The etch step (*O)2SiF2 + MeOH(g) → (*O)SiF2(OCH3) + *OH (MeOH breaking the Si-O back bond) on hydroxylated (0001) surface of α-quartz SiO2 with 9.7 geminal Si-OH groups per nm² (1.44 nm² cell) was studied in HSE06-D3(BJ)//r²SCAN+rVV10 with a ωB97M-V cluster correction (remark: r2SCAN+rVV10 missed its lab check on barriers; a higher saddle may lie on the way), where its reaction barrier measured from the adsorbed initial state equals 1.39 eV, its transition-state energy relative to the separated reactants equals 0.62 eV and its reverse activation energy equals 0.86 eV. Within RPBE//r²SCAN+rVV10, the reaction SbH3(g) → SbH2* + H* (dissociative adsorption) at the two atoms of one dimer (bare Si and bare Si) on otherwise H-covered Si(001)-2×1 (2.36 nm² cell) (remark: r2SCAN+rVV10 missed its lab check on barriers) is found to have an activation energy with respect to the adsorbed reactant of 0.43 eV, a transition-state energy relative to the separated reactants of 0.17 eV and a reverse activation energy of 2.30 eV. The etch step (*N)2(*NH)SiF + CHF3(g) → (*N)2SiF2···*NH(CHF2) (CHF3 adding across the Si-N back bond (to *NH)) on (0001) face of beta-Si3N4 bearing 6.0 fluorine atoms and 6.0 NH groups per square nanometer (1.50 nm² cell) was studied in HSE06-D3(BJ)//r²SCAN+rVV10 (remark: r2SCAN+rVV10 missed its lab check on barriers), where its reaction barrier measured from the adsorbed initial state equals 4.01 eV, its transition-state energy relative to the separated reactants equals 3.79 eV, its reverse activation energy equals 0.69 eV and its overall activation barrier ΔE‡ (largest uphill difference between any state and a subsequent one) equals 4.01 eV.